Within HSE06, LaNiP [I41md] is found to have a volume of 19 Å³ per atom. ordered AuGaTe<sub>1.5</sub>Se<sub>0.5</sub> [C2] (-2.4% equibiaxial strain in (001)) was studied in SevenNet-l3i5 (machine-learned potential), where its volume equals 30 Å³ per atom. Ag<sub>4</sub>Al<sub>3</sub> [Immm] (-2% equibiaxial strain in (001)) was studied in HISS, where its volume equals 16 Å³ per atom. Within HSE06, DyZr<sub>2</sub>N<sub>3</sub> [P-3m1] is found to have a volume of 13 Å³ per atom.